## GdCoSi₃ in I4mm
BEEF-vdW results
density of states within about 0.2 eV of the Fermi level: 0.339 states/eV per atom
spin polarisation near the Fermi level: -12.29 %
largest spin moment on one atom: 6.718 μB

## La₃GeS₂ (001) in Immm, d_slab = 12.5 Å
PBEsol results
density of states within about 0.2 eV of the Fermi level: 0.348 states/eV per atom

## Ca3Mg4La in P4/mmm, (110) surface, 11.1 Å film
PBEsol results
density of states within about 0.2 eV of the Fermi level: 1.132 states/eV per atom

## Ta₂Co (100) in I4/mcm, d_slab = 9.1 Å
r²SCAN+rVV10 results
density of states within about 0.2 eV of the Fermi level: 0.993 states/eV per atom

## Ca₄Ag₂ZnGa (112̄0) in R3̄m, d_slab = 10.3 Å
PBEsol results
density of states within about 0.2 eV of the Fermi level: 0.734 states/eV per atom

## Co3Pt2Al in P4/mmm
r²SCAN+rVV10 results
density of states within about 0.2 eV of the Fermi level: 0.515 states/eV per atom
spin polarisation near the Fermi level: -39.90 %
largest spin moment on one atom: 2.214 μB

## Ir₃RhAl₄ (100) in I4/mmm, d_slab = 8.4 Å
PBEsol results
density of states within about 0.2 eV of the Fermi level: 0.416 states/eV per atom

## Ni3P in Cmcm, (001) surface, 6.6 Å film
PBEsol results
density of states within about 0.2 eV of the Fermi level: 0.733 states/eV per atom

## Zr2PtSi2Ge in Pmn21, (100) surface, 8.1 Å film
r²SCAN results
density of states within about 0.2 eV of the Fermi level: 0.472 states/eV per atom

## ordered PtGe₀.₅Sn₀.₅ (100) in Pmmn, d_slab = 7.9 Å
r²SCAN results
remark: doubtful
density of states within about 0.2 eV of the Fermi level: 0.457 states/eV per atom

## CoCu₂Al (010) in C2/m, d_slab = 4.0 Å
PBEsol results
remark: doubtful
density of states within about 0.2 eV of the Fermi level: 0.751 states/eV per atom
spin polarisation near the Fermi level: -33.97 %
largest spin moment on one atom: 1.469 μB

## Mg₂Pt₄Pd₂B (101) in I4/mmm, d_slab = 9.3 Å
HSE06 results
remark: doubtful
density of states within about 0.2 eV of the Fermi level: 0.345 states/eV per atom